r2SCAN+rVV10 with HSE06 band edges gives SrZrO₃(110) [Pm-3m] with a GaAs(110) [F-43m] overlayer, fit 4 a ΔEv (GaAs relative to SrZrO₃) of 3.54 eV and a ΔEc (GaAs relative to SrZrO₃) of -0.00180 eV.
r2SCAN+rVV10 with HSE06 band edges predicts that HfO₂(110) [Fm-3m] with a BeSiN₂(010) [Pna2₁] overlayer has a ΔEv (BeSiN₂ relative to HfO₂) of 1.18 eV and a ΔEc (BeSiN₂ relative to HfO₂) of 2.25 eV.
r2SCAN+rVV10 with HSE06 band edges gives Bi₂Al₄O₉(100) [Pbam] with a ThCl₄(101) [I4₁/amd] overlayer, fit 2 a ΔEv (ThCl₄ relative to Bi₂Al₄O₉) of -2.67 eV and a ΔEc (ThCl₄ relative to Bi₂Al₄O₉) of -1.45 eV.
r2SCAN+rVV10 with HSE06 band edges gives RbPrSe₂(0001) [R-3m] with a BaTe₃(100) [P-42₁m] overlayer (remark: 4f levels left out) a ΔEv (BaTe₃ relative to RbPrSe₂) of -0.586 eV and a ΔEc (BaTe₃ relative to RbPrSe₂) of -1.72 eV.